Computed values

Compound, Symmetry, System, Method, Remark, Result
Li₂NaPb, Fm-3m, -, DFT (LDA), -, average DOS within approximately ±0.2 eV of the Fermi level 0.400 states/eV per atom; average vF 6.698 10⁵ m/s; arithmetic mean of the Voigt and Reuss shear moduli 19.01 GPa; modulus of elasticity (Hill average) 46.60 GPa; stiffness matrix element C11 42.06 GPa; stiffness matrix element C12 21.38 GPa
Co₆TaW, P-6m2, biaxially strained by -0.75% in the (11-20) plane, DFT-PBEsol, -, average DOS within approximately ±0.2 eV of the Fermi level 0.935 states/eV per atom; E(ε) − E(0) 2.209 meV per atom; half-trace of the in-plane stress tensor (compression negative) -4.252 GPa
Nb₂O₅Rb, Cmmm, -, SCAN, -, average DOS within approximately ±0.2 eV of the Fermi level 0.213 states/eV per atom
orthorhombic GeNi, -, biaxially strained by +1.5% in the (001) plane, vdW-DF, -, average DOS within approximately ±0.2 eV of the Fermi level 0.314 states/eV per atom
Ni₃PtSi₄, Pm, -, AM05, -, average DOS within approximately ±0.2 eV of the Fermi level 0.263 states/eV per atom
O₂PtS₂Sr₂, Imm2, -, DFT-PBE, doubtful, average DOS within approximately ±0.2 eV of the Fermi level 0.129 states/eV per atom
L10 PdZn, P4/mmm, +1% strain applied along the [100] axis, PW91, -, average DOS within approximately ±0.2 eV of the Fermi level 0.215 states/eV per atom; average vF 11.11 10⁵ m/s; E(ε) − E(0) 0.505 meV per atom; axial stress under uniaxial loading (tensile positive) 0.727 GPa
BeNi, Pm-3m, biaxially strained by +1.6% in the (001) plane, LAK, -, average DOS within approximately ±0.2 eV of the Fermi level 0.434 states/eV per atom; average vF 4.626 10⁵ m/s; E(ε) − E(0) 3.152 meV per atom; half-trace of the in-plane stress tensor (compression negative) 3.852 GPa
Ag3Au3GaSb, R3m, on the lattice of Ag3Cu3GaSb, DFT-PBE, -, average DOS within approximately ±0.2 eV of the Fermi level 0.242 states/eV per atom
CuSe, P4/nmm, +1.6% strain applied along the [110] axis, PBE+D3(BJ), -, average DOS within approximately ±0.2 eV of the Fermi level 0.690 states/eV per atom; average vF 4.619 10⁵ m/s; E(ε) − E(0) 0.746 meV per atom; axial stress under uniaxial loading (tensile positive) 0.942 GPa
BCCo₄, I422, -, DFT-PBEsol, doubtful, average DOS within approximately ±0.2 eV of the Fermi level 1.011 states/eV per atom
Ni₂PtRuSi₄, Pm, -1.5% strain applied along the [100] axis, DFT (LDA), -, average DOS within approximately ±0.2 eV of the Fermi level 0.403 states/eV per atom
LaYC2I2, Cm, +2.4% biaxial strain in the (001) plane, PBE+D3(BJ), -, average DOS within approximately ±0.2 eV of the Fermi level 0.306 states/eV per atom; E(ε) − E(0) 6.320 meV per atom; half-trace of the in-plane stress tensor (compression negative) 1.815 GPa
SiWZr, Ima2, -, RPBE, -, average DOS within approximately ±0.2 eV of the Fermi level 0.576 states/eV per atom
GaMgOs₂Zn₄, R-3m, -, DFT-PBE, -, average DOS within approximately ±0.2 eV of the Fermi level 0.398 states/eV per atom
La2Mn3AuSi4, P-4m2, +1% biaxial strain in the (001) plane, DFT (LDA), doubtful, average DOS within approximately ±0.2 eV of the Fermi level 0.893 states/eV per atom; max. atomic spin moment ms 2.574 μ_B; E(ε) − E(0) 1.366 meV per atom
IrPt₃Si₄, Pm, biaxially strained by +3% in the (001) plane, DFT-r2SCAN, -, average DOS within approximately ±0.2 eV of the Fermi level 0.234 states/eV per atom
NbSi₂Ta₂V, Amm2, at 6 GPa, DFT-PBE, -, average DOS within approximately ±0.2 eV of the Fermi level 0.525 states/eV per atom
In2Cu3Sn2, C2/m, -, WC, -, average DOS within approximately ±0.2 eV of the Fermi level 0.403 states/eV per atom
Sc3W3Bi2, Amm2, at 2 GPa, DFT-r2SCAN, -, average DOS within approximately ±0.2 eV of the Fermi level 0.861 states/eV per atom
TaNb2C3, P-3m1, -, revPBE, -, average DOS within approximately ±0.2 eV of the Fermi level 0.343 states/eV per atom
ordered W₀.₈₇₅Mo₀.₁₂₅, P-4m2, +1.5% strain applied along the [110] axis, DFT-r2SCAN, -, average DOS within approximately ±0.2 eV of the Fermi level 0.309 states/eV per atom; E(ε) − E(0) 3.377 meV per atom; axial stress under uniaxial loading (tensile positive) 4.454 GPa
O₂V(R), -, biaxially strained by +1% in the (001) plane, SCAN, doubtful, average DOS within approximately ±0.2 eV of the Fermi level 0.829 states/eV per atom
Bi2Te3-type In₂Te₃, R-3m, -, r2SCAN+rVV10, -, average DOS within approximately ±0.2 eV of the Fermi level 0.224 states/eV per atom